Calculated properties

Compound	Symmetry	Case	Functional	Remark	Result
acid hydrolysis of the Si–N bond in the silicon nitride cluster model Si(NH2)2F-NHSiH3 by H3O⁺ in aqueous solution	-	3 further explicit waters, etchant at 1 mol/L, associative path	r²SCAN-D4/SMD//B3LYP-D4	this method missed its lab check	reactant-complex free energy at 25 °C, referenced to the free reactants -3.7 kJ/mol; free energy of the Si–O bond-forming transition state TS1 relative to the isolated reactants at 25 °C 9.9 kJ/mol; Gibbs free energy of the first intermediate (adduct) relative to the separated reactants at 25 °C -16.1 kJ/mol; ΔG of TS2 vs. separated reactants (H transfer, 25 °C) -21.1 kJ/mol; free energy of intermediate 2 (an adduct) with respect to the isolated reactants at 25 °C -30.0 kJ/mol; G_rel of the 3rd intermediate (adduct, T = 25 °C, zero at isolated reactants) -68.3 kJ/mol
H interstitial near SiO2 on both polar faces of GaN	-	4.8 Å into the GaN from interface 2, the N face, (000-1), of GaN against SiO2, bonded to 1 N at charge +1, bonded to 3 Ga at charge -1	r²SCAN	one site in one model; a metastable level in HSE06; the same calculation in HSE06 missed its lab check	energy of the 0/-1 transition level relative to the valence-band edge of GaN 1.32 eV
HfO2	Pca21	Ti on Hf's site next to a vacancy of O, in its lowest form at each charge	DD-r²SCAN	the supercell may bias an open shell's anisotropy; not checked against measurements	linear strain dependence of the formation energy under in-plane biaxial tension on (001), defect charge -1, Fermi level pinned at the valence band edge 27 meV/%; dE^f/dε under [100] uniaxial tension, charge state -1, E_F = E_V 24 meV/%
amorphous indium gallium oxide with an atomic In:Ga ratio of 1:5	-	O atom (bonded to 3 Ga at 1.83 to 2.06 Å), defect-free, quenched sample 2	r²SCAN with semicore states	such values missed their lab check; a learned potential made the glass	oxygen-17 quadrupolar coupling C_Q 5.67 MHz